DFT results

We ran HSE06-D3(BJ)//r2SCAN+rVV10 on the etch step (*Ge)2GeCl2 → the surface without it + GeCl2(g) (GeCl2 leaving; once the site has reacted with 1 HCl) on (2×1) Ge(100) with one hydrogen atom chemisorbed on each atom of the surface dimers (1.28 nm² cell) (remark: not checked against measurements) and found that its ΔE (adsorbed products, before desorption) is 2.06 eV. We ran RPBE//rev-vdW-DF2 on the reaction SiHCl3* → SiHCl2* + Cl* on Ni/Si-terminated NiSi(111) precovered with 1.9 Me-amd per nm² (1.54 nm² cell, Me-amd: N,N'-dimethylacetamidinate) (remark: not checked against measurements; the layer rearranges into a higher form than its reference, and a lower one may exist; the search may have missed a lower arrangement of the layer) and found that its reaction energy with each species adsorbed separately is -2.01 eV.